When Tl2WO4 (thallium tungstate) [P-3m1] is calculated with r2SCAN meta-GGA, the energy of formation is -1.75 eV per atom. Measurements on Tl2WO4 (phase not stated) find a formation enthalpy of -1159 kJ/mol (298 K).
When TiCrLi2O4 [Imma] is calculated with r2SCAN meta-GGA, the density is 4.17 g/cm³, the cohesive energy is 5.45 eV/atom and the states at Fermi level is 0.184 per eV per atom.
When ScLiSe2 [P-3m1] is calculated with HSEsol, the theoretical band gap is 1.78 eV.
When CoIBr [I212121] (element: Co) is calculated with r2SCAN+U+V, the mean U by linear response in r2SCAN is 4.31 eV and the mean V to the ligands by linear response in r2SCAN is -0.32 eV.
We ran r2SCAN+rVV10 on MnZn4O2N3 [P1] (remark: the magnetic order is undecided) and found that its net moment is 0.20 μB per atom.
We ran r2SCAN meta-GGA on IrCaGe [Pnma] and found that its energy of formation is -0.73 eV per atom.
When La4Cu2O4Se3 [Amm2] is calculated with r2SCAN+rVV10, the net moment is 0.00 μB per atom.
When Cd3Cs2Se4 [Ibam] is calculated with r2SCAN+rVV10, the theoretical least direct gap is 2.14 eV.
We ran HSE06 under pressure (with r2SCAN's cells and pressures) on RbLiS [P4/nmm] and found that its HSE06 gap's slope with the logarithm of the volume is -4.91 eV and its least direct HSE06 gap's slope with the logarithm of the volume is -5.27 eV.
We ran DFT (PBE) on Ta2MoReSe2 [P4mm] and found that its net moment is 0.00 μB per atom.
When Zr3Ti2Al3 [P63/mcm] is calculated with r2SCAN meta-GGA, the volume is 19.2 Å³ per atom.
We ran DFT (PBE) on In3Pd4Tb [Im-3m] and found that its shear modulus is 23.7 GPa and its Young's modulus is 66 GPa.
We ran r2SCAN meta-GGA on Ta4GdC5 [C2/m] and found that its net moment is 0.00 μB per atom.
We ran r2SCAN+rVV10 on AgCs2PS4 [P21/m] and found that its volume is 30.3 Å³ per atom.
When RhLi4F7 [F-43m] is calculated with r2SCAN meta-GGA, the density is 3.04 g/cm³ and the cohesive energy is 4.19 eV/atom.
When CaSe (calcium selenide) [F-43m] is calculated with r2SCAN meta-GGA, the energy of formation is -2.02 eV per atom. Experiment gives CaSe (Fm-3m) a formation enthalpy of -368.2 kJ/mol (single crystal, 298 K).
We ran r2SCAN meta-GGA on hcp gallium and found that its density is 6.44 g/cm³, its cohesive energy is 2.68 eV/atom and its states at Fermi level is 0.38 per eV per atom. In the lab, Ga (Cmce) shows a cohesive energy of 2.78 eV per atom. In the lab, Ga (face-centred orthorhombic, Cmce) shows a density of 5.91 g/cm³ (293 K).
We ran r2SCAN meta-GGA on Cu3Ba4TlO8 [I4/mmm] and found that its density is 6.68 g/cm³ and its cohesive energy is 4.59 eV/atom.
When RbPdF4 [C2/c] is calculated with r2SCAN meta-GGA, the energy of formation is -2.08 eV per atom.
When Si3BN5 [C2/m] is calculated with r2SCAN meta-GGA, the theoretical band gap is 4.09 eV.
We ran PBEsol+DMFT at 600 K, paramagnetic on beta-CoCsO2 and found that its largest instantaneous local moment along one axis by DMFT is 3.66 μB, its paramagnet's largest lasting local moment along one axis by DMFT is 3.6 μB and its gap of the paramagnet by DMFT is 2.1 eV.
When AuCu3-type Ir3U is calculated with r2SCAN meta-GGA, the theoretical band gap is 0.00 eV. Measurements on it find a band gap of 0 eV (AuCu3 type, a metal, no gap).
We ran r2SCAN meta-GGA on Ba3SrTa2O9 [P63/m] and found that its density is 6.74 g/cm³ and its cohesive energy is 6.57 eV/atom.
When Au2RbCsI6 [I-4m2] is calculated with HSE06 hybrid DFT, the theoretical band gap is 0.71 eV.